Computed values

strontium praseodymium indium oxide SrPrInO₄ (P2₁2₁2₁, No. 19) by hybrid DFT (HSE06) (remark: 4f levels left out) -> calculated least direct gap 4.26 eV, calculated band gap with spin-orbit coupling 4.26 eV
Ta3B2 (P4/mbm), (100) surface by DFT (r2SCAN) -> work function 4.2 eV